Simulation summary

(11-20) CuPt-ordered InAs0.5Sb0.5 surface in #160, 4.5 Å thick film
functional: r2SCAN
mean distance to the nearest neighbour: 2.651 Å
distance between the film's outermost nuclei: 3.099 Å
shortest distance between two atoms: 2.596 Å

VNbO4 in I41md, (110) surface, 7.0 Å film
functional: r2SCAN
mean distance to the nearest neighbour: 1.898 Å
distance between the film's outermost nuclei: 6.694 Å
shortest distance between two atoms: 1.849 Å

NaCrS2 in P-3m1, (11-20) surface, 3.5 Å film
functional: PBEsol
mean distance to the nearest neighbour: 2.384 Å
distance between the film's outermost nuclei: 2.236 Å
shortest distance between two atoms: 2.257 Å

(010) PtSeTe surface in #8, 7.8 Å thick film
functional: PBEsol
mean distance to the nearest neighbour: 2.509 Å
distance between the film's outermost nuclei: 6.304 Å
shortest distance between two atoms: 2.404 Å

Na2MnCl4 in Pbam, (010) surface, 6.0 Å film
functional: PBE
mean distance to the nearest neighbour: 2.561 Å
distance between the film's outermost nuclei: 4.399 Å
shortest distance between two atoms: 2.457 Å

(001) cubic nickel diphosphide surface in #205, 8.1 Å thick film
functional: PBEsol
mean distance to the nearest neighbour: 2.165 Å
distance between the film's outermost nuclei: 6.090 Å
shortest distance between two atoms: 2.133 Å

AgTiGe, (10-10)-cut slab, ≈12-Å-thick layer with the outermost Ag substituted by Pd, indices in the ordered crystal's lattice basis
functional: PBE
mean distance to the nearest neighbour: 2.565 Å
height between the outermost atoms: 9.864 Å
distance from a replaced site to the nearest atom of the rest of the film: 2.474 Å

(010) AlB3N3P surface in #8, 7.0 Å thick film
functional: PBEsol
mean distance to the nearest neighbour: 1.554 Å
distance between the film's outermost nuclei: 6.391 Å
shortest distance between two atoms: 1.345 Å

(11-20) IrPd surface in #166, 6.8 Å thick film
functional: PBEsol
mean distance to the nearest neighbour: 2.608 Å
distance between the film's outermost nuclei: 5.521 Å
shortest distance between two atoms: 2.523 Å

(11-20) copper indium oxide surface in #156, 5.1 Å thick film
functional: PBEsol
mean distance to the nearest neighbour: 1.988 Å
distance between the film's outermost nuclei: 3.615 Å
shortest distance between two atoms: 1.883 Å

Sb4Te5Se, sheet
functional: PBEsol
mean distance to the nearest neighbour: 2.857 Å
height between the outermost atoms: 6.498 Å
lattice constant a: 4.187 Å
lattice constant b: 10.15 Å
mean distance from Se to its 3 nearest neighbours: 2.866 Å
mean distance from Te to its 3 nearest neighbours: 2.980 Å

(10-10) TaAl surface in #166, 4.2 Å thick film
functional: PBE
mean distance to the nearest neighbour: 2.700 Å
distance between the film's outermost nuclei: 2.520 Å
shortest distance between two atoms: 2.614 Å